We ran LDA on r2SCAN+rVV10 geometries on an unsupported (-101) nanosheet comprising 8 cationic layers of m-HfO2 (P21/c) (2×1 cell, bare) (remark: not checked against measurements) and found that its E_surf (mean of both faces) is 1.71 J/m^2, its energy with respect to the bulk monoclinic (P21/c) phase is 463.5 meV per cation and its size of the vacuum-level shift from one face to the other is 0.00 eV.

We ran rev-vdW-DF2 on the (201) surface of RhSi (Pnma) (outer planes as cut: Si/Si/Rh/RhSi at depths of 0.0/0.4/0.7/1.0 Å, axes: 5.6 × 3.1 × 6.4 Å) (remark: not checked against measurements) and found that its E_surf (at mid-range chemical potentials) is 2.45 J/m^2, its E_surf (Si-poor limit) is 2.64 J/m^2 and its E_surf (Si-rich limit) is 2.26 J/m^2.

When an unsupported (001) nanosheet comprising 6 cationic layers of m-ZrO2 (P21/c) (at -3% biaxial strain, bare) is calculated with HSE06 on r2SCAN+rVV10 geometries (remark: not checked against measurements), the E_surf (mean of both faces, relative to the equally strained crystal) is 1.33 J/m^2, the energy relative to the unstrained bulk monoclinic (P21/c) phase is 422.3 meV per cation, the energy of the equally strained parent crystal relative to the unstrained bulk monoclinic (P21/c) phase is 71.5 meV per cation and the size of the vacuum-level shift from one face to the other is 0.00 eV.

We ran r2SCAN+rVV10 on a freestanding corundum-type Al2O3 (α phase, R-3c) nanosheet with (10-10) faces and a thickness of 12 cation layers (indexed on a 4.8 × 4.8 × 13.0 Å cell, with 3 × (O replaced by 2 F) on each face per 62 Å² cell) (remark: not checked against measurements) and found that its E_surf (mean of both faces, relative to the crystal and free HF and H2O at 0 K) is 0.58 J/m^2, its energy relative to the bulk α (corundum, R-3c) phase and free HF and H2O at 0 K is 93.7 meV per cation, its E_sub per substitution of 2 F for one O on the pristine slab, using HF and producing H2O (negative when energetically favoured) is -2.657 eV and its size of the vacuum-level shift from one face to the other is 0.01 eV.